Calculated properties

Zr$_2$TaTe$_6$ (#12) | rev-vdW-DF2 | volume per atom: 28.7 Å^3/atom
Mn$_3$Fe$_3$Ga$_2$(10$\bar{1}$0) (#187) | r²SCAN | surface energy γ: 1.50 J/m^2
BaTlPb$_2$ (#123) | r²SCAN | magnetic moment: 0.00 μB/atom
Ba$_2$ZnSb$_2$ (#72) | Boltzmann equation in r2SCAN+rVV10 | wave-like tunneling fraction of the lattice thermal conductivity at room temperature from the Boltzmann transport equation with r2SCAN: 5.97 % | max-to-min anisotropy ratio of the phonon thermal conductivity at room temperature from r²SCAN BTE calculations: 1.44 | smallest eigenvalue of the κ$_L$ tensor at room temperature (r2SCAN-BTE): 1.36 W/m-K | mean ratio of phonon line width to phonon frequency at room temperature (DFT-BTE, r2SCAN): 1.71 % | direction-averaged lattice contribution to the thermal conductivity at room temperature from Boltzmann transport theory at the r2SCAN level: 1.67 W/m-K
La$_3$Ni$_2$Si$_3$ (#63) | r2SCAN, harmonic | lowest Γ-point optical phonon frequency (r2SCAN, negative if imaginary): 53 cm-1 | r2SCAN wavenumber of the highest optical mode at Γ excluding the non-analytical term: 318 cm-1 | r2SCAN minimum phonon frequency ω$_{min}$ over cell-doubling modes (< 0 if imaginary): 26 cm-1 | frequency of the leading phonon instability in r²SCAN (negative, 0 if no mode is unstable): 0 cm-1 | maximum phonon frequency (r2SCAN): 318 cm-1 | mean vibrational frequency from the r²SCAN functional: 170 cm-1
Cs$_2$Ti$_2$O$_5$ (#12) | r²SCAN | largest principal value of the r2SCAN BTE lattice thermal conductivity tensor at room temperature: 3.44 W/m-K
Y$_5$Ga$_2$O$_2$ (#74) | r²SCAN | calculated density: 5.15 g/cm^3 | decomposition energy (negative if stable): 111 meV/atom | cohesive energy of the solid: 5.24 eV per atom | density of states at the Fermi level: 0.42 per eV per atom
ordered In$_{0.75}$Al$_{1.25}$O$_3$ (#230) | r2SCAN with independent particles and HSE06's gap, where absorption reaches 1 per μm (remark: by direct transitions alone, 0.61 eV above the indirect gap) | E(α = 1 μm⁻¹): 4.87 eV